Computed values

Calculations on the HfZr (11-20) surface (P-6m2) (d_slab = 7.9 Å) with PBEsol yield a work function of 3.19 eV.
Calculations on AlB5N6 (Cm) with HSE06@PBE yield a calculated band gap of 3.97 eV.